The band of the rock of CH3 bonded to Si (the highest in wavenumber of 3 such; 3 modes per cell) at the reacting site before the step O-SiMe3* + ZnEt2 → O-ZnEt* + SiMe3Et (earlier: SiMe3(NMe2) binds at O-H and loses NMe2 as HNMe2) on α-cristobalite SiO2(101) with 4.9 single silanols per nm² (1.6 nm² cell) was studied in r²SCAN+rVV10 (remark: such values missed their lab check in r2SCAN+rVV10), where its harmonic freq. (intensity-weighted avg.) equals 857 cm^-1 and its harmonic frequency with H replaced by D equals 751 cm^-1. The band of the Si-N stretch of NH2 bonded to Si (2 modes per cell) at the reacting site before the step N-H* + SiMe3Cl → N-SiMe3* + HCl on (0001) face of beta-Si3N4 carrying 6.0 NH2 sites and 6.0 NH sites per nm² (1.5 nm² surface cell) was studied in rev-vdW-DF2 (remark: such values missed their lab check in r2SCAN+rVV10), where its harmonic freq. (intensity-weighted avg.) equals 810 cm^-1. Within r²SCAN+rVV10, the band of the C-C stretch of CH3 bonded to C (mixed with the rock of CH3 bonded to C; the higher in wavenumber of 2 such; one mode per cell) at the reacting site after the step O-H* + Ru(EtCp)(dmpd) → O-Ru(EtCp)* + Hdmpd (dmpd = 2,4-dimethylpentadienyl) on hydroxylated monoclinic HfO2(-111), with 2.3 terminal OH and 2.3 bridging OH per nm² (1.3 nm² cell) (remark: such values missed their lab check in r2SCAN+rVV10; the product may have lower forms) is found to have a harmonic vibrational wavenumber ν̃ of 1079 cm^-1. Within RPBE, Mo on W's site next to P on Se's site in 2H-WSe2 in P63/mmc (2H polytype, at the measured lattice, charge -1, Cs symmetry, local vibrational mode: the 2nd highest of 4) is found to have an ω_harm of 334 cm^-1. Within r²SCAN+rVV10, the band of the O-H stretch of OH bonded to Ge (one mode per cell) at the reacting site after the step H2O(g) → OH* + H* (at neighbouring atoms of two dimers in one row (bare Ge and bare Ge)) on clean Si(001)-2×1 (2.4 nm² cell) (remark: the product may have lower forms) is found to have a harmonic vibrational wavenumber ν̃ of 3776 cm^-1, a band position with Morse anharmonic correction of 3588 cm^-1 and a harmonic frequency with H replaced by D of 2750 cm^-1. Within DFT (PBEsol), the band of the umbrella of CH3 bonded to three Ru (one mode per cell) at the reacting site after the step AlMe3 → AlMe2* + Me* on Ru(0001), with a quarter layer of O in hcp hollows (2×2) (1.0 nm² cell) (remark: such values missed their lab check in r2SCAN+rVV10; the product may have lower forms) is found to have a harmonic vibrational wavenumber ν̃ of 1242 cm^-1. Within HSE06 at r²SCAN's lattice, Al on La's site next to Ge on La's site in hexagonal La2O3 in P-3m1 (charge -1, C1 but nearly Cs symmetry, local vibrational mode: the highest of 4, mainly a stretch of O-Al) (remark: its lab check passed, but had no case like this) is found to have an ω_harm of 716 cm^-1. Within DFT (r2SCAN), a boron–lanthanum defect pair (B(Si)–La(Hf)) in hafnon (hafnium silicate) (charge 0, Cs symmetry, local vibrational mode: the 2nd highest of 3) (remark: its lab check passed, but had no case like this; may lie within the host's longitudinal optical band) is found to have an ω_harm of 1157 cm^-1 and a harmonic vibrational frequency with the defect's ¹¹B replaced by ¹⁰B of 1185 cm^-1. Within rev-vdW-DF2, the band of the symmetric C-H stretch of CH2 bonded to C and three Mo (one mode per cell) at the reacting site after the step ZnEt2 → ZnEt* + Et* on bare Mo(110) (1.1 nm² cell) (remark: such values missed their lab check in r2SCAN+rVV10; the product may have lower forms) is found to have a harmonic vibrational wavenumber ν̃ of 2573 cm^-1. An aluminum–fluorine defect pair (Al(Y)–F(O)) in cubic yttria in Ia-3 (charge +1, C1 symmetry, local vibrational mode: the only one, mainly a stretch of O-Al) was studied in HSE06 at r²SCAN's lattice (remark: its lab check passed, but had no case like this; may lie within the host's longitudinal optical band), where its ω_harm equals 649 cm^-1. The band of the in-plane vibration of H bonded to three Ir (the lower in wavenumber of 2 such; one mode per cell) at the reacting site before the step OMe* + H* → MeOH (earlier: MeOH dissociates at a bond to H) on adsorbate-free Ir(111) (1.0 nm² surface cell) was studied in r²SCAN+rVV10 (remark: such values missed their lab check in r2SCAN+rVV10), where its harmonic vibrational wavenumber ν̃ equals 656 cm^-1 and its harmonic frequency with H replaced by D equals 464 cm^-1. Within RPBE at r²SCAN's lattice, a magnesium–titanium defect pair (Mg(Si)–Ti(Si)) in 4H-silicon carbide in P63mc (4H polytype, charge -2, C1 symmetry, local vibrational mode: the 2nd highest of 5, mostly of atoms other than the defect's Mg, in a phonon gap) (remark: its lab check passed, but had no case like this) is found to have an ω_harm of 697 cm^-1.